Simulation summary

Ti9C2N4 (space group P-3c1), dilute V solute | r²SCAN | ΔH_sol(V): 0.10 eV | heat of solution of vanadium at its solubility limit: 0.14 eV | lattice volume change per dissolved vanadium atom: -3.0 Å3
AuCd-type IrMo, dilute solid solution of vanadium | LDA | ΔH_sol(V): -0.45 eV | heat of solution of vanadium at its solubility limit: 0.22 eV | lattice volume change per dissolved vanadium atom: -1.9 Å3